Simulation summary

crystal & system & functional & remark & result \\
\hline
amorphous SiO2 with 4.1 OH per nm² & reaction O-H* + butanal → O-(butanal·H)*, 1.45 nm² cell & optB88-vdW//r2SCAN+rVV10 & r2SCAN+rVV10 missed its lab check on barriers; one patch of a glass that a learned potential made; the slab has a lower form & surface reaction barrier starting from the adsorbed state 1.25 eV; ΔE$_{TS}$ (vs. separated reactants) -0.12 eV \\
CH$_3$-passivated Si(111) with one CH$_3$ per outermost Si atom & etch step (*Si)3Si(CH3) + HF(g) → (*Si)3SiF + CH4(g) (HF replacing CH3), simulation cell of 1.15 nm² & r2SCAN+rVV10 & this method missed its lab check on barriers & E$_{act}$ (adsorbed reactants → TS) 1.95 eV; transition state energy E$_{TS}$ referenced to the free reactants 1.79 eV; activation energy of the reverse reaction starting from the adsorbed products 3.33 eV \\